Computed values

| crystal | space group | system | theory | remark | result | observed |
|---|---|---|---|---|---|---|
| ordered Ta0.5Nb0.5VO5 | #6 | -2.4% biaxial strain in the (100) plane | r²SCAN | - | longest distance from V to its first shell of neighbours 2.018 Å; strain normal to the (100) plane 2.884 % | - |
| rutile SnO2 | P42/mnm | +3% biaxial strain in the (001) plane | HSE06@PBE | - | theoretical band gap 2.46 eV | SnO2 (P42/mnm): band gap = 3.6 eV (n-type) |
| rutile germanium oxide | #136 | +1.5% uniaxial strain along [001], other dimensions held | GGA-PBEsol | - | energy relative to the unstrained cell 3.121 meV/atom; uniaxial stress, positive in tension 7.533 GPa | - |
| TiSiO4 | P2 | -0.5% biaxial strain in the (001) plane | GGA-PBEsol | - | theoretical band gap 4.01 eV | - |
| MgPbTi2O6 | #107 | - | PBE0 | - | theoretical smallest direct gap 5.152 eV | - |
| AlP (aluminium phosphide) | #194 | - | rev-vdW-DF2 | - | volume 25.1 Å³/atom | - |
| Cd3SSeTe | #156 | - | PET-OMat-S (machine-learned potential) | - | volume 30.6 Å³/atom | - |
| Sn2GeSiO8 | C2/m | - | PET-MAD-S 1.6 (machine-learned potential) | - | volume 10.3 Å³/atom | - |
| ZrSi3 | I4/mmm | on the lattice of ZrGa3 | LDA | - | density of states within about 0.2 eV of the Fermi level 0.537 states/eV per atom; mean Fermi velocity 5.258 10⁵ m/s | - |
| Mo4SeTe7 | P3m1 | -0.5% uniaxial strain along [1-100] | HSE06@PBE | - | theoretical band gap 0.89 eV | - |
| In2Ga2N3F3 | R3 | - | LDA | - | formation energy -1.21 eV/atom | - |
| ordered ScAl0.5Ga0.5Sb2 | #123 | - | GGA-PBE | - | volume 25.5 Å³/atom | - |
| MnFeCoNi | P2/m | - | GGA-PBE | - | magnetic moment 1.39 μB/atom | MnFeCoNi (fcc, Fm-3m): saturation moment per atom = 0.19 μB (as-cast, not at 0 K) |
| ZrVS4 | #164 | +1% biaxial strain in the (0001) plane | r²SCAN | doubtful | density of states within about 0.2 eV of the Fermi level 0.303 states/eV per atom; spin polarisation near the Fermi level 85.44 % | - |
| Al3As2P | #156 | - | PET-MAD-S 1.6+D3(BJ) (machine-learned potential) | - | shear modulus (Hill average) 42.28 GPa; Young's modulus (Hill average) 106.4 GPa; elastic constant C11 138.4 GPa; elastic constant C12 45.27 GPa; elastic constant C13 36.26 GPa; elastic constant C33 149.0 GPa | - |
| ordered Sn0.125Ge0.875Se | #8 | +2.4% biaxial strain in the (001) plane, other dimensions held | GLLB-SC | doubtful: the k-points may have missed a band edge, or a crossing of bands | electron effective mass 0.60 m_e | - |